Simulation summary

r2SCAN predicts that antipolar orthorhombic Pbca Hf0.5Zr0.5O2 with a gallium cation fraction of 6.25% and a compensating oxygen-vacancy concentration of 1.56% of O sites (no applied stress, one SQS realization with cell contents Hf15Zr15Ga2O63) (remark: not checked against measurements) has a shortest pseudocubic lattice parameter of 5.017 angstrom, an intermediate pseudocubic lattice parameter of 5.080 angstrom and a long-axis lattice parameter of the pseudocubic cell of 5.229 angstrom.
LDA predicts that lutetium- and niobium-codoped HfO2, space group Pbcn (No. 60), cation-site fractions 3.12% Lu and 3.12% Nb (no applied stress, one SQS realization with cell contents Hf30LuNbO64) (remark: not checked against measurements) has a shortest pseudocubic lattice parameter of 4.884 angstrom, an intermediate pseudocubic lattice parameter of 5.149 angstrom and a long-axis lattice parameter of the pseudocubic cell of 5.648 angstrom.
r2SCAN+rVV10 gives Bi-doped monoclinic ZrO2 (P21/c) with Bi on 12.5% of cation sites and charge-compensating vacancies on 3.12% of O sites (no applied stress, one SQS realization with cell contents Zr28Bi4O62) (remark: not checked against measurements; the monoclinic phase is strongly distorted) a shortest pseudocubic lattice parameter of 5.196 angstrom, an intermediate pseudocubic lattice parameter of 5.223 angstrom and a long-axis lattice parameter of the pseudocubic cell of 5.422 angstrom.
PBEsol gives La-Ta co-doped m-HfO2 (P21/c), 6.25 cat% La and 6.25 cat% Ta (no applied stress, one SQS realization with cell contents Hf28La2Ta2O64) (remark: not checked against measurements) a shortest pseudocubic lattice parameter of 5.132 angstrom, an intermediate pseudocubic lattice parameter of 5.206 angstrom and a long-axis lattice parameter of the pseudocubic cell of 5.297 angstrom.
r2SCAN+rVV10 gives antipolar orthorhombic Pbca HfO2 with a beryllium cation fraction of 6.25% and a compensating oxygen-vacancy concentration of 3.12% of O sites (no applied stress, one SQS realization with cell contents Hf30Be2O62) (remark: not checked against measurements) a shortest pseudocubic lattice parameter of 5.008 angstrom, an intermediate pseudocubic lattice parameter of 5.064 angstrom and a long-axis lattice parameter of the pseudocubic cell of 5.187 angstrom.
HSE06 predicts that Ga-doped monoclinic ZrO2 (P21/c) with Ga on 6.25% of cation sites and charge-compensating vacancies on 1.56% of O sites (no applied stress, one SQS realization with cell contents Zr30Ga2O63) (remark: not checked against measurements) has a shortest pseudocubic lattice parameter of 5.149 angstrom, an intermediate pseudocubic lattice parameter of 5.167 angstrom and a long-axis lattice parameter of the pseudocubic cell of 5.329 angstrom.
r2SCAN+rVV10 predicts that yttrium- and tantalum-codoped Hf0.5Zr0.5O2, space group Pbcn (No. 60), cation-site fractions 6.25% Y and 6.25% Ta (no applied stress, one SQS realization with cell contents Hf14Zr14Y2Ta2O64) (remark: not checked against measurements) has a shortest pseudocubic lattice parameter of 4.966 angstrom, an intermediate pseudocubic lattice parameter of 5.207 angstrom and a long-axis lattice parameter of the pseudocubic cell of 5.693 angstrom.
r2SCAN+rVV10 predicts that antipolar orthorhombic Pbca ZrO2 with a gadolinium cation fraction of 6.25% and a compensating oxygen-vacancy concentration of 1.56% of O sites (on a (001) polar-phase template at -1% epitaxial strain, in its own energetically favored orientation, one Zr30Gd2O63 quasirandom configuration) (remark: not checked against measurements) has a shortest pseudocubic lattice parameter of 5.037 angstrom, an intermediate pseudocubic lattice parameter of 5.140 angstrom and a long-axis lattice parameter of the pseudocubic cell of 5.224 angstrom.
PBEsol gives antipolar orthorhombic Pbca HfO2 with a gadolinium cation fraction of 12.5% and a compensating oxygen-vacancy concentration of 3.12% of O sites (no applied stress, one SQS realization with cell contents Hf28Gd4O62) (remark: not checked against measurements) a shortest pseudocubic lattice parameter of 5.048 angstrom, an intermediate pseudocubic lattice parameter of 5.114 angstrom and a long-axis lattice parameter of the pseudocubic cell of 5.249 angstrom.
PBEsol gives the tetragonal polymorph of ZrO2 (P42/nmc) with 3.12% of its cation sites taken by Ga and 3.12% by Ta (no applied stress, one SQS realization with cell contents Zr30GaTaO64) (remark: not checked against measurements) a shortest pseudocubic lattice parameter of 5.061 angstrom, an intermediate pseudocubic lattice parameter of 5.063 angstrom and a long-axis lattice parameter of the pseudocubic cell of 5.184 angstrom.
r2SCAN predicts that monoclinic (P21/c) HfO2 with Ce on 12.5% of the cation sites, with the dopants filling adjacent cation planes in turn, normal to the polar phase's c axis (stress-free, Hf28Ce4O64 cell) has a shortest pseudocubic lattice parameter of 5.170 angstrom, an intermediate pseudocubic lattice parameter of 5.230 angstrom and a long-axis lattice parameter of the pseudocubic cell of 5.352 angstrom.
r2SCAN+rVV10 predicts that charge-compensated Mg-doped tetragonal HfO2 (P42/nmc) with Mg on 6.25% of cation sites and vacancies on 3.12% of O sites (on a (111) polar-phase template at +2% epitaxial strain, in its own energetically favored orientation, one Hf30Mg2O62 quasirandom configuration) (remark: not checked against measurements; the tetragonal cell is distorted, and is tetragonal only on average) has a shortest pseudocubic lattice parameter of 5.076 angstrom, an intermediate pseudocubic lattice parameter of 5.082 angstrom and a long-axis lattice parameter of the pseudocubic cell of 5.168 angstrom.
LDA predicts that charge-compensated Mo-doped monoclinic ZrO2 (P21/c) with Mo on 12.5% of the metal sites and metal vacancies on 6.25% of the metal sites (no applied stress, one SQS realization with cell contents Zr26Mo4O64) (remark: not checked against measurements) has a shortest pseudocubic lattice parameter of 5.043 angstrom, an intermediate pseudocubic lattice parameter of 5.149 angstrom and a long-axis lattice parameter of the pseudocubic cell of 5.250 angstrom.
r2SCAN predicts that the tetragonal polymorph of ZrO2 (P42/nmc) with 3.12% of its cation sites taken by Ba and 6.25% by Nb (no applied stress, one SQS realization with cell contents Zr29Nb2BaO64) (remark: not checked against measurements; the tetragonal cell is distorted, and is tetragonal only on average) has a shortest pseudocubic lattice parameter of 5.113 angstrom, an intermediate pseudocubic lattice parameter of 5.125 angstrom and a long-axis lattice parameter of the pseudocubic cell of 5.267 angstrom.
r2SCAN predicts that tetragonal Hf0.5Zr0.5O2 (P42/nmc) (on a (001) polar-phase template at -2% epitaxial strain, in its own energetically favored orientation, one Hf16Zr16O64 quasirandom configuration) (remark: not checked against measurements) has a shortest pseudocubic lattice parameter of 4.950 angstrom, an intermediate pseudocubic lattice parameter of 5.161 angstrom and a long-axis lattice parameter of the pseudocubic cell of 5.232 angstrom.
LDA predicts that monoclinic (P21/c) ZrO2 with Sb on 12.5% of the cation sites and compensating vacancies on 3.12% of the O sites (stress-free, one quasi-random Zr28Sb4O62 cell) (remark: not checked against measurements) has a shortest pseudocubic lattice parameter of 5.125 angstrom, an intermediate pseudocubic lattice parameter of 5.165 angstrom and a long-axis lattice parameter of the pseudocubic cell of 5.328 angstrom.
PBEsol gives charge-compensated Sc-doped tetragonal HfO2 (P42/nmc) with Sc on 6.25% of cation sites and vacancies on 1.56% of O sites (on a (111) polar-phase template at -1% epitaxial strain, in its own energetically favored orientation, one Hf30Sc2O63 quasirandom configuration) (remark: not checked against measurements; the tetragonal cell is distorted, and is tetragonal only on average) a shortest pseudocubic lattice parameter of 5.073 angstrom, an intermediate pseudocubic lattice parameter of 5.075 angstrom and a long-axis lattice parameter of the pseudocubic cell of 5.136 angstrom.
r2SCAN gives antipolar orthorhombic Pbca ZrO2 with an aluminum cation fraction of 6.25% and a compensating oxygen-vacancy concentration of 1.56% of O sites (on a (111) polar-phase template at +3% epitaxial strain, in its own energetically favored orientation, one Zr30Al2O63 quasirandom configuration) (remark: not checked against measurements) a shortest pseudocubic lattice parameter of 5.119 angstrom, an intermediate pseudocubic lattice parameter of 5.134 angstrom and a long-axis lattice parameter of the pseudocubic cell of 5.329 angstrom.
HSE06 gives charge-compensated Mo-doped monoclinic Hf0.5Zr0.5O2 (P21/c) with Mo on 12.5% of the metal sites and metal vacancies on 6.25% of the metal sites (no applied stress, one SQS realization with cell contents Zr14Hf12Mo4O64) (remark: not checked against measurements) a shortest pseudocubic lattice parameter of 5.106 angstrom, an intermediate pseudocubic lattice parameter of 5.153 angstrom and a long-axis lattice parameter of the pseudocubic cell of 5.371 angstrom.
PBEsol predicts that antipolar orthorhombic Pbca HfO2 with a scandium cation fraction of 18.8% and a compensating oxygen-vacancy concentration of 4.69% of O sites (no applied stress, one SQS realization with cell contents Hf26Sc6O61) (remark: not checked against measurements) has a shortest pseudocubic lattice parameter of 5.009 angstrom, an intermediate pseudocubic lattice parameter of 5.059 angstrom and a long-axis lattice parameter of the pseudocubic cell of 5.168 angstrom.
r2SCAN+rVV10 predicts that antipolar orthorhombic (Pbca) Hf0.5Zr0.5O2 with Y on 6.25% of the cation sites and compensating vacancies on 1.56% of the O sites (clamped to the polar phase's (001) plane at 0% biaxial strain, in its own lowest orientation, one quasi-random Hf15Zr15Y2O63 cell) (remark: not checked against measurements) has a shortest pseudocubic lattice parameter of 5.055 angstrom, an intermediate pseudocubic lattice parameter of 5.081 angstrom and a long-axis lattice parameter of the pseudocubic cell of 5.262 angstrom.
HSE06 predicts that the tetragonal polymorph of HfO2 (P42/nmc) with 3.12% of its cation sites taken by Ca and 6.25% by Nb (no applied stress, one SQS realization with cell contents Hf29Nb2CaO64) (remark: not checked against measurements; the tetragonal cell is distorted, and is tetragonal only on average) has a shortest pseudocubic lattice parameter of 5.080 angstrom, an intermediate pseudocubic lattice parameter of 5.088 angstrom and a long-axis lattice parameter of the pseudocubic cell of 5.160 angstrom.
r2SCAN+rVV10 predicts that the polar Pca2₁ phase of HfO2 with 3.12 cat.% Ca and compensating vacancies on 1.56% of O sites (on a (001) polar-phase template at 0% epitaxial strain, in its own energetically favored orientation, one Hf31CaO63 quasirandom configuration) (remark: not checked against measurements) has a shortest pseudocubic lattice parameter of 5.021 angstrom, an intermediate pseudocubic lattice parameter of 5.063 angstrom and a long-axis lattice parameter of the pseudocubic cell of 5.235 angstrom.
r2SCAN gives Pbca ZrO2 with 6.25% Y cation-site substitution, 1.56% compensating O-site vacancies and 3.12% uncompensated O-site vacancies (no applied stress, one SQS realization with cell contents Zr30Y2O61) (remark: not checked against measurements) a shortest pseudocubic lattice parameter of 5.060 angstrom, an intermediate pseudocubic lattice parameter of 5.111 angstrom and a long-axis lattice parameter of the pseudocubic cell of 5.269 angstrom.
PBEsol predicts that Lu-doped monoclinic ZrO2 (P21/c) with Lu on 6.25% of cation sites and charge-compensating vacancies on 1.56% of O sites (on a (001) polar-phase template at -2% epitaxial strain, in its own energetically favored orientation, one Zr30Lu2O63 quasirandom configuration) (remark: not checked against measurements) has a shortest pseudocubic lattice parameter of 4.960 angstrom, an intermediate pseudocubic lattice parameter of 5.155 angstrom and a long-axis lattice parameter of the pseudocubic cell of 5.383 angstrom.
r2SCAN+rVV10 predicts that the polar Pca2₁ phase of ZrO2 with 6.25 cat.% Sc and compensating vacancies on 1.56% of O sites (on a (111) polar-phase template at +3% epitaxial strain, in its own energetically favored orientation, one Zr30Sc2O63 quasirandom configuration) (remark: not checked against measurements; the best-oriented polar phase is strongly distorted) has a shortest pseudocubic lattice parameter of 5.120 angstrom, an intermediate pseudocubic lattice parameter of 5.141 angstrom and a long-axis lattice parameter of the pseudocubic cell of 5.322 angstrom.
r2SCAN gives P42/nmc HfO2 containing 6.25 cation% La, 6.25 cation% Al and compensating vacancies on 3.12% of O sites (no applied stress, one SQS realization with cell contents Hf28La2Al2O62) (remark: not checked against measurements; the tetragonal cell is distorted, and is tetragonal only on average) a shortest pseudocubic lattice parameter of 5.089 angstrom, an intermediate pseudocubic lattice parameter of 5.102 angstrom and a long-axis lattice parameter of the pseudocubic cell of 5.167 angstrom.
LDA gives antipolar orthorhombic (Pbca) HfO2 with Cd on 9.38% of the cation sites and compensating vacancies on 4.69% of the O sites (stress-free, one quasi-random Hf29Cd3O61 cell) (remark: not checked against measurements) a shortest pseudocubic lattice parameter of 4.978 angstrom, an intermediate pseudocubic lattice parameter of 5.050 angstrom and a long-axis lattice parameter of the pseudocubic cell of 5.136 angstrom.
r2SCAN predicts that HfO2, antipolar o-phase (Pbca), Mo on 12.5% and compensating vacancies on 6.25% of cation sites (no applied stress, one SQS realization with cell contents Hf26Mo4O64) (remark: not checked against measurements) has a shortest pseudocubic lattice parameter of 4.964 angstrom, an intermediate pseudocubic lattice parameter of 5.057 angstrom and a long-axis lattice parameter of the pseudocubic cell of 5.215 angstrom.
LDA predicts that monoclinic P21/c Hf0.5Zr0.5O2 doped with 6.25% Sn on the cation sites (on a (001) polar-phase template at 0% epitaxial strain, in its own energetically favored orientation, one Hf15Zr15Sn2O64 quasirandom configuration) (remark: not checked against measurements) has a shortest pseudocubic lattice parameter of 4.996 angstrom, an intermediate pseudocubic lattice parameter of 5.201 angstrom and a long-axis lattice parameter of the pseudocubic cell of 5.219 angstrom.
LDA predicts that Al-P co-doped m-Hf0.5Zr0.5O2 (P21/c), 9.38 cat% Al and 9.38 cat% P (no applied stress, one SQS realization with cell contents Hf13Zr13Al3P3O64) (remark: not checked against measurements) has a shortest pseudocubic lattice parameter of 5.015 angstrom, an intermediate pseudocubic lattice parameter of 5.095 angstrom and a long-axis lattice parameter of the pseudocubic cell of 5.274 angstrom.
PBEsol predicts that the polar Pca2₁ phase of ZrO2 with 3.12 cat.% Mg and compensating vacancies on 1.56% of O sites (on a (001) polar-phase template at +1% epitaxial strain, in its own energetically favored orientation, one Zr31MgO63 quasirandom configuration) (remark: not checked against measurements) has a shortest pseudocubic lattice parameter of 5.024 angstrom, an intermediate pseudocubic lattice parameter of 5.099 angstrom and a long-axis lattice parameter of the pseudocubic cell of 5.300 angstrom.